Calculated properties

Calculations on an AB-type thermal ALD process for NiSi on Ni/Si-terminated NiSi(111) (A = Ni(EtCp)2, B = SiH$_{3}$Cl) (doses: 10 Pa for 2 s then 100 Pa for 10 s, with 5 s purges) with a mean-field microkinetic model on optB88-vdW//rev-vdW-DF2 (worse than guessing on published processes) (remark: this model missed its lab check; growth from the precursor alone may be false; the model has no sink for the precursor's carbon, so any that stays limits growth; no growth of NiSi; that may be false, as this functional puts deposition too far uphill; not yet steady) yield a net number of Ni atoms deposited per unit area per cycle at 200 °C of 0.023 atoms/nm² and a net number of Si atoms deposited per unit area per cycle at 200 °C of 0.0082 atoms/nm².
With a mean-field microkinetic model on RPBE//rev-vdW-DF2 (worse than guessing on published processes), we obtain for thermal NiCp(NO)/CH$_{3}$CH$_{2}$OH ALD of Ni on Ni(111) (doses: 10 Pa for 2 s then 100 Pa for 10 s, with 5 s purges) (remark: this model missed its lab check; the model has no sink for the precursor's carbon, so any that stays limits growth; no growth of Ni, with solid C favoured; that may be false, as this functional puts deposition too far uphill) a net number of Ni atoms deposited per unit area per cycle at 100 °C of 0.00 atoms/nm², a net number of Ni atoms deposited per unit area per cycle at 200 °C of 0.00 atoms/nm² and a net number of Ni atoms deposited per unit area per cycle at 300 °C of 0.00 atoms/nm².